First-principles data

## Fe5Ni4Si18 [I4/mmm]
DFT (r2SCAN) results
lowest plasma frequency ωp along any direction: 3.87 eV
maximum plasma frequency over all directions: 4.33 eV
plasma frequency ωp along a: 4.33 eV
ωp (E ∥ b): 4.33 eV
plasma frequency ωp along c: 3.87 eV
rms group velocity of electrons at the Fermi energy: 4.46 10⁵ m/s